Simulation summary

HSE06 gives Ga substituting for Ge in V4GeSiN2 [P-6m2] (1 in 4) a DOS within ~0.4 eV of EF of 0.545 states/eV per atom.
vdW-DF predicts that Ni3Sb [Pm-3n, #223] has a DOS within ~0.4 eV of EF of 1.199 states/eV per atom.
r2SCAN+D3(BJ)-ATM predicts that neutral Mg on the Rh site (Mg(Rh)) in In3RhMg2 [Pmma, #51] (24-atom supercell) has a DOS within ~0.4 eV of EF of 0.278 states/eV per atom.
HSE12s gives a neutral vacant In site (Va(In)) in In6Zr [Fm-3m, #225] (28-atom supercell) a DOS within ~0.4 eV of EF of 0.443 states/eV per atom.
mBEEF gives Ga5Rh3 [P-1, #2] a DOS within ~0.4 eV of EF of 0.272 states/eV per atom.
HSE06 predicts that RhSmSi3 [I4mm, #107] (remark: doubtful: the cell isn't fully relaxed) has a DOS within ~0.4 eV of EF of 0.271 states/eV per atom and a spin polarization near the Fermi level of -1.83 %.
r²SCAN gives Al9Co2Sr [P6/mmm, #191] a DOS within ~0.4 eV of EF of 0.173 states/eV per atom.
GGA-PBEsol predicts that an In dopant on a Zn site (In(Zn)) in ZnRh3La2 [R-3m, #166] (on 1 of 4 sublattice sites) has a DOS within ~0.4 eV of EF of 0.502 states/eV per atom.
r²SCAN gives a neutral vacant N site (Va(N)) (site 1 of 3) in Hf6CN5 [P2/m, #10] (24-atom supercell) a DOS within ~0.4 eV of EF of 0.287 states/eV per atom.
HISS predicts that Ni substituting for Al (5-fold site) in La2CuGa4Al3 [C222] (1 in 9) has a DOS within ~0.4 eV of EF of 0.224 states/eV per atom.
r²SCAN predicts that a neutral vacant Rh site (Va(Rh)) in RhTa [P4/nmm, #129] (32-atom supercell) has a DOS within ~0.4 eV of EF of 0.798 states/eV per atom.
r2SCAN+SOC predicts that PdSrSi [P213, #198] has a DOS within ~0.4 eV of EF of 0.286 states/eV per atom.
HSE12s predicts that neutral Sb on the Ti site (Sb(Ti)) in BiTi2Sc2Sb [I4mm, #107] (30-atom supercell) has a DOS within ~0.4 eV of EF of 0.745 states/eV per atom.
GGA-PBEsol predicts that a neutral La-on-Ga antisite (site 1 of 3) in La2Cu3Ga4Al [P-4m2] (30-atom cell) has a DOS within ~0.4 eV of EF of 0.459 states/eV per atom.
HSE06 predicts that Ba2Pd3AuSn4 [P-4m2] has a DOS within ~0.4 eV of EF of 0.437 states/eV per atom.
HSE06 predicts that a vanadium dopant on a W site (site 1 of 5) in MoW5Ta [Fmm2, #42] (V doping level: 5%) has a DOS within ~0.4 eV of EF of 0.354 states/eV per atom.